Within TM, VPt2S2Se4 (P-3m1) (spins ferromagnetic) (remark: doubtful: it includes the strain energy of another functional's geometry) is found to have a formation enthalpy of -0.5 eV per atom.